Computed values

With r2SCAN meta-GGA, we obtain for the (101̄1) hexagonal GST124 surface (7.5 Å film) an E_vac − EF of 5.01 eV.
With GGA-PBEsol, we obtain for the (100) surface of NbW2Mo3 (C2/m) (4.7 Å film) an E_vac − EF of 4.18 eV.
With GGA-PBE, we obtain for the (100) surface of Pt2GeSi (Pmma) (9.8 Å film) an E_vac − EF of 4.81 eV.
With DFT-LDA, we obtain for the (001) C54-titanium disilicide surface (10.6 Å film) an E_vac − EF of 3.95 eV. Experiment gives TiSi2 (Fddd) a work function of 4 eV (approximate mid-value of reported values).
Calculations on the (110) surface of rock-salt TiN (Fm-3m) (8.9 Å film) with r2SCAN meta-GGA yield an E_vac − EF of 2.90 eV. When TiN (Fm-3m) is measured, the work function is 4.5 eV.
With GGA-PBE, we obtain for the (010) Nb2 Se3 surface (P2₁/m, No. 11) (6.9 Å film) an E_vac − EF of 4.84 eV.
With GGA-PBEsol, we obtain for a slab model of the (101̄0) surface of boron phosphide (BP) (about 8 Å thick, with Ga for the outermost B) an E_vac − EF of 4.46 eV.
Calculations on the (001) rock-salt nickel(II) oxide surface (8.4 Å film) with vdW-DF-cx (remark: not the ground state) yield an E_vac − EF of 4.49 eV. Experiment gives NiO (NaCl type, Fm-3m) a work function of 5.55 eV.
With GGA-PBEsol, we obtain for the (001) surface plane of manganese disulfide (MnS₂) (Pa3̄, No. 205) (5.4 Å film) an E_vac − EF of 4.76 eV.
With WC, we obtain for the (101̄0) Ge3 Ni2 surface (P3̄m1, No. 164) (10.5 Å film) an E_vac − EF of 4.48 eV.
With GGA-PBEsol, we obtain for the (110) B1 titanium carbide surface (7.6 Å film) an E_vac − EF of 4.11 eV. Experimentally, it has a work function of 3.7 eV ((110) face).
Calculations on the (100) Ge2 Si2 Ti1 Zr1 surface (C2, No. 5) (4.4 Å film) with r2SCAN meta-GGA yield an E_vac − EF of 4.06 eV.
Calculations on the (100) C6 Nb1 Ta2 Ti3 surface (C2/m, No. 12) (9.3 Å film) with GGA-PBEsol yield an E_vac − EF of 4.07 eV.
Calculations on the (100) orthorhombic platinum silicide surface (Pnma, No. 62) (11.2 Å film) with GGA-PBE yield an E_vac − EF of 5.05 eV. As measured, PtSi (Pnma) has a work function of 4.97 eV.
Calculations on an isolated sheet of Mn1 Se3 Ti1 (R3m, No. 160) (2 layers) with DFT-LDA (remark: not the ground state; doubtful) yield an E_vac − EF of 5.14 eV.
Calculations on the (101̄0) Au1 Fe1 Te2 surface (P3̄m1, No. 164) (14.3 Å film) with GGA-PBEsol (remark: doubtful) yield an E_vac − EF of 4.76 eV.
Calculations on a sheet of SnSTe with GGA-PBE yield an E_vac − EF of 5.15 eV.
With DFT-LDA, we obtain for the (110) Hf1 W1 surface (Pm3̄m, No. 221) (14.0 Å film) an E_vac − EF of 4.59 eV.
With GGA-PBE, we obtain for an isolated sheet of Nb1 S2 Te2 W1 an E_vac − EF of 4.89 eV.
With GGA-PBEsol, we obtain for the (010) surface of Bi4PO4Cl (C2/m) (5.7 Å film) (remark: doubtful) an E_vac − EF of 3.66 eV.
Calculations on the (001) surface of CrB-type BaPb (Cmcm) (9.6 Å film) with GGA-PBEsol yield an E_vac − EF of 2.99 eV.
With GGA-PBEsol, we obtain for an isolated sheet of Nb2 Pd1 Se6 an E_vac − EF of 5.30 eV.
Calculations on the (101̄0) Ag1 Ca1 P1 surface (P6̄2m, No. 189) (6.0 Å film) with GGA-PBEsol (remark: doubtful) yield an E_vac − EF of 2.90 eV.
With GGA-PBE, we obtain for the (001) Pd1 Pt1 Zn2 surface (Cmcm, No. 63) (6.1 Å film) an E_vac − EF of 4.59 eV.